With B3LYP-D4/C-PCM, we obtain for the fourth transition state in the aqueous cleavage of the Si-N bond of SiF3-NHSi(OH)3 (a cluster model of silicon nitride) by OH⁻ (3 further explicit waters, etchant at 1 mol/L, associative path; at this point: Si-N breaks) a length of the Si–N bond to the leaving group of 2.768 angstrom and an imaginary frequency (absolute value) of 46 cm-1.
With B3LYP-D4/C-PCM, we obtain for the first transition state in the aqueous cleavage of the Si-N bond of Si(OH)2F-NHSiH3 (a cluster model of silicon nitride) by HF with H3O⁺ (3 further explicit waters, etchant at 1 mol/L, its parts already together, associative path; at this point: Si-F forms and H transfer) a length of the Si–N bond to the leaving group of 1.823 angstrom, an imaginary frequency (absolute value) of 198 cm-1, a Si-F distance (forming bond) of 2.342 angstrom and an entering group–reaction centre–leaving group angle of 79 degrees.
Calculations on the sixth transition state in the aqueous cleavage of the Si-N bond of Si(NH2)2F-NHSiH3 (a cluster model of silicon nitride) by HF2⁻ (2 further explicit waters, etchant at 1 mol/L, associative path; at this point: Si-N breaks) with B3LYP-D4/C-PCM yield a length of the Si–N bond to the leaving group of 2.637 angstrom and an imaginary frequency (absolute value) of 68 cm-1.
With B3LYP-D4/C-PCM, we obtain for the intermediate in the aqueous cleavage of the Si-N bond of Si(NHSiH3)2(OH)-NHSiH3 (a cluster model of silicon nitride) by HF2⁻ with NH4⁺ (3 further explicit waters, etchant at 1 mol/L, its parts already together, associative path; at this point: adduct) a length of the Si–N bond to the leaving group of 1.982 angstrom, a Si-F bond length (entering group) of 1.739 angstrom and a new bond–leaving group bond angle of 177 degrees.